{"formula": "Zr5SSe9", "sg": "P3m1", "case": "-1% biaxial strain in the (0001) plane", "xc": "HSE06+D3", "calculated min. direct gap [eV]": 1.636, "energy difference ΔE with respect to the unstrained lattice [meV/atom]": 1.947, "average in-plane stress (tensile positive) [GPa]": -1.431}
{"formula": "Rb2TlCl5", "sg": "I4mm", "xc": "B3PW91", "calculated min. direct gap [eV]": 3.974, "median of the energy distribution of optical transitions [eV]": 10.72}
{"formula": "monoclinic CuLi2PS4", "sg": "#7", "case": "constrained to the Li2CuSbS4 lattice", "xc": "LC-ωPBE", "calculated min. direct gap [eV]": 8.534}
{"formula": "alpha-Zn3P2", "sg": "P42/nmc", "case": "-3% biaxial strain in the (001) plane, other dimensions held", "xc": "GW (G0W0 from r²SCAN)", "calculated min. direct gap [eV]": 0.898, "observed": "unstrained Zn3P2 (tetragonal, P42/nmc): band gap = 1.5 eV (direct)"}